Calculated properties

Calculations on an O atom (neighbours Zn at 1.90 Å (which has 4 O), Zn at 2.00 Å (4 O), Zn at 2.02 Å (5 O), Zn at 2.10 Å (4 O); 2.6 Å from the defect) at interstitial H (charge -1; as H on metal; nearest metals Zn at 1.7 Å, Zn at 1.7 Å, Zn at 2.4 Å, Zn at 2.5 Å and Zn at 3.0 Å) in melt-quenched amorphous InGaZnO$_{4}$ (quench rate 270 K/ps) with LAK ΔSCF on r2SCAN geometries (remark: not checked against measurements; a learned potential made the glass; usually not the lowest form at this charge; without the cell's charged background, about 0.2 eV higher per unit of positive charge) yield a core-level O 1s binding-energy shift (relative to its element's mean in the defect-free film) of -1.05 eV.